First-principles data

Sr2NBr (R-3m)
functional: WC
calculated E_g: 1.8 eV

MgLa4Ga (P4/mmm)
functional: DFT (r2SCAN)
calculated E_g: 0.0 eV

In2Te (R-3m, #166)
functional: BLYP
calculated E_g: 0.0 eV

Mg3TaPd4 (P4/mmm, #123)
functional: HSEsol
calculated E_g: 0.0 eV